Calculated properties

compound, space group, system, method, remark, result
amorphous Si₃N₄ with 4.3×10¹⁴ cm⁻² NH₂ and 4.3×10¹⁴ cm⁻² NH, -, "reaction N-H* + MoCl5 → N-MoCl4* + HCl at a full inhibitor layer of acetic acid (bound by AcOH + NH2* → C2H3O2* + NH3; 4.3 per nm²), lateral cell area 1.16 nm², under 10 Pa of gas", transition-state theory on HSE06-D3(BJ)//r2SCAN+rVV10, "not checked against measurements; a higher saddle may lie on the way; from a constrained structure, not a true saddle; its edge-sharing tetrahedra may be unusually reactive; one patch of a glass that a learned potential made; the by-product is still bonded; the slab has a lower form; with estimated vibrations", common logarithm of the rate coefficient for the reverse process (per second) at 400 °C 9.3
A15 trimolybdenum silicide, -, r2SCAN-relaxed structure, r2SCAN+SOC, -, ⟨v_F⟩ 6.62 ×10⁵ m/s
scandium trialuminide, No. 221, "Nb on Al's site at the superlattice intrinsic stacking fault on (111), rigid-body shift (1/3)[-1-12]", r²SCAN, not checked against measurements, "E_seg at the site nearest the fault plane, negative for binding -0.181 eV; E_seg at the most stable site near the fault, negative for binding -0.186 eV; change in fault energy per 1% of sites, estimated for a dilute random solid solution -16.0 mJ/m²"
"the aqueous conversion of [CoF3(OH)(H2O)2]⁻ (octahedral, singlet) to [CoF3(OH)]⁻ (tetrahedral, quintet)", -, balanced by liquid water, ωB97M-V/SMD//B3LYP-D4 with no outer waters, not checked against measurements; a species may have a lower form, change in standard Gibbs free energy at 25 °C -20.6 kJ/mol